Simulation summary

Crystal  Symmetry  System  Theory  Electron work function [eV]
yttrium tantalum oxide Y₅Ta₂O₁₂  C2/m, #12  (111̄) face  r²SCAN  2.84
intermetallic TaMnRu₂(110) surface  Fm3̄m, #225  -  r²SCAN  4.65
intermetallic Fe₃Pt(210) surface  Pm3̄n, #223  -  r²SCAN  4.50
Sc₅Se₆S₂(100) surface  P2₁, #4  -  r2SCAN+rVV10  5.73
intermetallic Zr₂TaRe₃(101̄7) surface  R3̄m, #166  -  r²SCAN  3.73
rubidium tantalum tungsten nitride Rb₄Ta₅W₁₀N₂₀  Amm2, #38  (100) face  r2SCAN+rVV10  2.09
lutetium nickel silicide LuNiSi₂  Cmcm, #63  (111) face, no spin  r²SCAN  4.04
tantalum niobium nitride TaNbN₂  Pmm2, #25  (100) face  r²SCAN  4.72